DFT results

Ge2TeCl2 [P-3m1] / HSE06 / calculated smallest valence-to-conduction band separation at the same k-point 2.29 eV
AcB6 [Pm-3m] / PBEsol / electron-phonon resistivity at 300 K along the direction of highest conductivity 4.87 μΩ cm / ratio of the largest to the smallest principal resistivity 1.00 / electron-phonon resistivity at 77 K in the Ziman approximation 0.59 μΩ cm / phonon-limited (1/ρ)(dρ/dT) at T = 300 K 0.50 % per K / Drude relaxation time at 300 K 29.5 fs / DFT-PBEsol intraband plasma frequency 5.84 eV
LiHfRuSn [F-43m] / a learned potential, which relaxed it where DFT didn't / MLIP-relaxed volume 16.40 A^3/atom / formation energy E_f from a purely MLIP-based relaxation -0.508 eV per atom / energy relative to competing phases after MLIP-only relaxation 100 meV per atom
LaAcBr4F2 [P-6m2] / HSE06 / calculated bandgap energy 5.0 eV